With HSE06, we obtain for AlNi₂Y (P6₃/mmc, no. 194) (using the ScNi₂Al cell parameters) a N(E) within ~0.2 eV of EF of 0.425 states/eV per atom.
With LDA, we obtain for V₆N (P3̄1m, no. 162) (using the Mn₆N cell parameters) a N(E) within ~0.2 eV of EF of 1.252 states/eV per atom.
With vdW-DF2, we obtain for AgZnCaBa (Amm2, no. 38) a N(E) within ~0.2 eV of EF of 0.751 states/eV per atom and a Fermi-surface average of vF of 3.817 10⁵ m/s.
Calculations on MnCuGa (P63/mmc) with LDA yield a N(E) within ~0.2 eV of EF of 0.613 states/eV per atom, a spin polarisation in the vicinity of the Fermi level of -29.96 % and a maximum site-projected spin moment of 2.614 μB.